DFT results

* As2K2Si in Ibam: r2SCAN meta-GGA bulk elastic modulus 24 GPa
* KCoO2 (potassium cobalt oxide) in P63/mmc: PET-OMat-S (machine-learned potential) bulk elastic modulus 122 GPa
* Ba3Ga2Ge2 (barium gallium germanide) in Immm, lattice fixed to that of Ba3Al2Ge2: PET-MAD-S 1.6 (machine-learned potential) bulk elastic modulus 33 GPa
* CaH2S2 in P-3m1: rVV10 bulk elastic modulus 21 GPa